Computed values

Formula	Symmetry	Method	Result
CoPd3Ge2Si2	P4mm	PET-OMat-S (machine-learned potential)	G_Hill 44.77 GPa; VRH Young's modulus 121.5 GPa; C11 159.9 GPa; C12 139.9 GPa; C13 119.0 GPa; C33 202.0 GPa
Cd2MgSSe2	P-3m1	DFT-r2SCAN	G_Hill 38.30 GPa; VRH Young's modulus 97.73 GPa; C11 124.5 GPa; C12 45.91 GPa; C13 47.40 GPa
RbCrTeO6	P312	PET-OMat-S (machine-learned potential)	G_Hill 17.27 GPa; VRH Young's modulus 46.26 GPa; C11 130.3 GPa; C12 87.31 GPa; C13 17.03 GPa; C33 40.44 GPa
ordered LaAl0.5Ga0.5O3	R-3	SevenNet-0 (machine-learned potential)	G_Hill 76.87 GPa; VRH Young's modulus 199.8 GPa; C11 279.0 GPa; C12 130.1 GPa; C13 96.72 GPa; C33 294.1 GPa